First-principles data

compound	space group	case	theory	result
In5AlP5As	P3m1	+1.6% uniaxial strain along [1-100]	HSE03	theoretical smallest direct gap 1.061 eV
TiTa2NbRu4	#65	16 GPa	PBE	cell parameter a 6.476 Å; unit-cell edge length b 8.539 Å; cell parameter along the c axis 4.267 Å; crystallographic density Dx 12.77 g/cm^3; nearest-neighbor distance averaged over all atoms 2.648 Å; shortest Ru–neighbor distance in the first coordination shell 2.594 Å